Computed values

| compound | symmetry | system | method | remark | highest optical phonon frequency at Γ [cm⁻¹] |
|---|---|---|---|---|---|
| HfZr₂Co₃Zn₃In₃ | Imm2, No. 44 | +0.5% (001) biaxial strain | DFT-PBEsol | without LO-TO splitting | 231 |
| Cs₂MgCl₄ | I4/mmm, No. 139 | - | DFT-r2SCAN | without LO-TO splitting | 269 |
| Ag₂HgSiS₂Te₂ | Fmm2, No. 42 | - | DFT-r2SCAN | without LO-TO splitting | 512 |
| Na₂ZnO₂ | R-3m, No. 166 | at the lattice parameters of Na₂NiO₂ | SevenNet-0 (machine-learned potential) | without LO-TO splitting | 445 |
| F | Cmce | at 1 GPa | rVV10 | without LO-TO splitting | 867 |
| Rb₂SeI₄ | I4/mmm, No. 139 | at the lattice parameters of K₂SeI₄ | DFT-PBEsol | without LO-TO splitting | 155 |
| IrAuCu2 | R3m | - | DFT-PBEsol | without LO-TO splitting | 255 |
| Au3Ag | Pmm2 | at 1.5 GPa | PET-OMat-S (machine-learned potential) | without LO-TO splitting | 148 |
| YGa₃N₄ | R3m, No. 160 | - | DFT-PBEsol | without LO-TO splitting | 719 |
| SrHfPt2 | P4/mmm | - | DFT-r2SCAN | without LO-TO splitting | 156 |
| Ba₂ZrTiN₄ | P4mm, No. 99 | +1.2% (001) biaxial strain | DFT-PBEsol | without LO-TO splitting | 774 |
| LiSr₂CuO₄ | P4/mmm, No. 123 | - | HSE03+SOC | without LO-TO splitting | 608 |